Simulation summary

## LaMg2VN4 (No. 152)
r²SCAN results
high-frequency dielectric constant ε∞ (r2SCAN): 6.20

## Mg5Ga6O14 (P-1)
r²SCAN results
high-frequency dielectric constant ε∞ (r2SCAN): 3.47

## Na2(N3)Cl (No. 166)
r²SCAN results
high-frequency dielectric constant ε∞ (r2SCAN): 2.34

## Bi4Ti3O12 (No. 220)
r²SCAN results
high-frequency dielectric constant ε∞ (r2SCAN): 4.40